First-principles data

oxidative reaction of H₂O₂ with the Si–H bond of Si(GeH₃)(SiH₃)(OH)–H (a molecular model of SiGe) in aqueous medium, 3 further explicit waters, etchant at 1 mol/L, multistep oxidation by PBE0-D3(BJ)/SMD//B3LYP-D4 (remark: this method missed its lab check) => Gibbs energy barrier at 25 °C (largest rise from the reactants or any minimum reached first) 107.0 kJ/mol, log10 of the Eyring rate per bond in s⁻¹ (25 °C, 1 mol/L of etchant) -5.9
aqueous oxidation of the Si-Si bond of SiF-Si under the dimer of a nine-atom cage cut from Si(100) and capped with H (a cluster model of silicon) by H2O2, 3 further explicit waters, etchant at 1 mol/L, multistep oxidation by PBE0-D3(BJ)/SMD//B3LYP-D4 (remark: this method missed its lab check) => Gibbs energy barrier at 25 °C (largest rise from the reactants or any minimum reached first) 70.3 kJ/mol, log10 of the Eyring rate per bond in s⁻¹ (25 °C, 1 mol/L of etchant) 0.5
Ge–O bond scission by HF in water for GeH₂(GeH₃)–OH (a cluster model of Ge), 3 further explicit waters, etchant at 1 mol/L, associative path by r²SCAN-D4/SMD//B3LYP-D4 (remark: this method missed its lab check) => Gibbs energy barrier at 25 °C (largest rise from the reactants or any minimum reached first) 53.7 kJ/mol, log10 of the Eyring rate per bond in s⁻¹ (25 °C, 1 mol/L of etchant) 3.4
the aqueous cleavage of the Ti-O bond of Ti(OH)3-OTi(OH)3 (a cluster model of TiO2) by HF2⁻ with NH4⁺, 3 further explicit waters, etchant at 1 mol/L, its parts already together, a path on which the metal first binds the new group by LC-ωPBE-D3(BJ)/SMD//B3LYP-D4 (remark: this method missed its lab check; the metal has fewer neighbors than in many solids, so may react far more easily than its film; the metal may hold too few waters; ωB97M-V's barriers on metals are below measured ones; forms with a further bridge, which can be much lower, were left out) => Gibbs energy barrier at 25 °C (largest rise from the reactants or any minimum reached first) 54.4 kJ/mol, log10 of the Eyring rate per bond in s⁻¹ (25 °C, 1 mol/L of preassociated etchant) 3.3
the aqueous cleavage of the Si-N bond of Si(NH2)3-NHCH3 (a cluster model of SiCN) by F⁻, 3 further explicit waters, etchant at 1 mol/L, associative path by r²SCAN-D4/SMD//B3LYP-D4 (remark: this method missed its lab check; ωB97M-V's Si-N barriers are far below those from measured etch rates) => Gibbs energy barrier at 25 °C (largest rise from the reactants or any minimum reached first) 66.3 kJ/mol, log10 of the Eyring rate per bond in s⁻¹ (25 °C, 1 mol/L of etchant) 1.2
the aqueous cleavage of the Si-N bond of Si(NH2)3-N(CH3)SiH3 (a cluster model of SiCN) by HF with H3O⁺, 3 further explicit waters, etchant at 1 mol/L, its parts already together, associative path by PBE0-D3(BJ)/SMD//B3LYP-D4 (remark: this method missed its lab check; probably overstates the barrier, as another protonated group would leave first; a lower path may exist; ωB97M-V's Si-N barriers are far below those from measured etch rates) => Gibbs energy barrier at 25 °C (largest rise from the reactants or any minimum reached first) 43.1 kJ/mol, log10 of the Eyring rate per bond in s⁻¹ (25 °C, 1 mol/L of preassociated etchant) 5.2
aqueous cleavage of the Si-O bond of Si(OH)-O at a bridgehead of the cage Si(OSiH2O)3SiH (a cluster model of SiO2) by acid hydrolysis with H3O⁺, 3 further explicit waters, etchant at 1 mol/L, an alternative to the lowest path found, associative path by LC-ωPBE-D3(BJ)/SMD//B3LYP-D4 (remark: this method missed its lab check; probably too high, as the hydronium must stay beside the bond) => Gibbs energy barrier at 25 °C (largest rise from the reactants or any minimum reached first) 94.7 kJ/mol
aqueous cleavage of the Si-N bond of Si(NHSiH3)2(OH)-NHSiH3 (a cluster model of silicon nitride) by water (helped by NH4⁺), 3 further explicit waters, etchant at 1 mol/L, an alternative to the lowest path found, associative path by ωB97M-V/C-PCM//B3LYP-D4 (remark: this method missed its lab check; ωB97M-V's Si-N barriers are far below those from measured etch rates) => Gibbs energy barrier at 25 °C (largest rise from the reactants or any minimum reached first) 97.0 kJ/mol
Si-Ge bond breaking by H2O in the water-solvated SiH₃-GeH₃ cluster model of SiGe, 3 further explicit waters, in pure water, an alternative to the lowest path found, associative path by LC-ωPBE-D3(BJ)/SMD//B3LYP-D4 (remark: this method missed its lab check; rough, as a constrained structure stands in for a saddle; ωB97M-V's barriers for Ge and SiGe are far above those from measured etch rates) => Gibbs energy barrier at 25 °C (largest rise from the reactants or any minimum reached first) 139.3 kJ/mol
Si–O bond cleavage in Si(OSiH₃)(OH)₂-OSiH₃ (a cluster model of SiO₂) by HF together with H₃O⁺ in aqueous solution, 3 further explicit waters, etchant at 1 mol/L, its parts already together, associative path by r²SCAN-D4/SMD//B3LYP-D4 (remark: this method missed its lab check) => Gibbs energy barrier at 25 °C (largest rise from the reactants or any minimum reached first) 63.9 kJ/mol, log10 of the Eyring rate per bond in s⁻¹ (25 °C, 1 mol/L of preassociated etchant) 1.6
solution-phase Ge–H scission by HF (germanium model cluster Ge(GeH₃)F₂–H, water as solvent), 3 further explicit waters, etchant at 1 mol/L, associative path by ωB97M-V/SMD//B3LYP-D4 (remark: this method missed its lab check; ωB97M-V's barriers for Ge and SiGe are far above those from measured etch rates) => Gibbs energy barrier at 25 °C (largest rise from the reactants or any minimum reached first) 116.8 kJ/mol, log10 of the Eyring rate per bond in s⁻¹ (25 °C, 1 mol/L of etchant) -7.7, log10 of the second-order Eyring rate constant per bond in L mol⁻¹ s⁻¹ (25 °C, dilute limit) -7.7
the aqueous cleavage of the Si-N bond of Si(NHSiH3)2(OH)-NHSiH3 (a cluster model of silicon nitride) by NH2OH (by its O), 3 further explicit waters, etchant at 1 mol/L, an alternative to the lowest path found, associative path by ωB97M-V/C-PCM//B3LYP-D4 (remark: this method missed its lab check; ωB97M-V's Si-N barriers are far below those from measured etch rates) => Gibbs energy barrier at 25 °C (largest rise from the reactants or any minimum reached first) 78.1 kJ/mol